Simulation summary

Crystal; Symmetry; Method; Remark; Energy of mixing ΔE_mix (reference states: HfO2 and ZrO2, both in space group P42/nmc) [meV atom⁻¹]
ordered Hf0.5Zr0.5O2; I41/a; DFT (LDA); doubtful: it includes the strain energy of another functional's geometry; 0.693
HfZr3O8; I-42m; MS0; -; 0.766